First-principles data

| Crystal | Symmetry | Theory | Result |
|---|---|---|---|
| Ga4N2PAs | Cm, monoclinic | r2SCAN | formation energy from the elements -0.24 eV per atom |
| Y2Ni3RhB4C2 | C222, orthorhombic | PBEsol | formation energy from the elements -0.60 eV per atom |
| YScTl2Se4 | P1 | PET-MAD-S 1.6 (machine-learned potential) | volume 27.7 Å³ per atom |
| Ga8Se5S3 | P3m1 | r2SCAN+D4 | formation energy from the elements -0.73 eV per atom |